| Crystal | Symmetry | System | Theory | Remark | Result |
|---|---|---|---|---|---|
| SiAsS | - | neutral missing As atom (VAs) in a sheet, 36-atom cell | HSE12s | - | theoretical largest gap near E_F 0.718 eV; theoretical electronic gap between occupied and empty levels 0.544 eV; total magnetic moment per cell 1 μB; largest local spin magnetic moment μ_spin 0.083 μB |
| manganese gallium oxide (MnGa2O4) | C2/m, no. 12 | (1 1 0) slab, 11.5 Å film | DFT-HSE06 | not the ground state | net spin moment 0.71 μB per atom |
| Mn2Cr3AlSe8 | R-3m, no. 166 | I replacing Se (ISe) (next to 3 Cr and 1 Mn), 1 in 16 | DFT-r2SCAN | - | cell length a 7.629 Å; cell length c 18.51 Å; average distance from the dopant site to its 4 nearest neighbors 2.817 Å; volume change per atom 2.451 % |
| CsAgAu2Se2 | C2/m | neutral Ag vacancy, 36-atom cell, from the pure elements | DFT (LDA) | doubtful: it includes the strain energy of another functional's geometry | defect formation energy 1.15 eV |
| HfPtAl (10-10) | P-62m, no. 189 | 18.4 Å film | DFT-HSE06 | - | average DOS within approximately ±0.2 eV of the Fermi level 0.351 states/eV per atom |
| Ag2AlF5 (0 1 0) | Immm, no. 71 | 14.0 Å film | DFT-PBEsol | - | theoretical lowest direct band-gap energy E_dir 0.916 eV |
| Zr3W3Al2C4 | P-3m1, no. 164 | vanadium replacing Zr (6-fold site), 1 in 12 | r2SCAN+SOC | - | average DOS within approximately ±0.4 eV of the Fermi level 0.366 states/eV per atom |
| ZnBi2O4 | C2/m, no. 12 | - | DFT-PBEsol | without LO-TO splitting | highest-frequency Γ mode without LO–TO splitting 500 1/cm |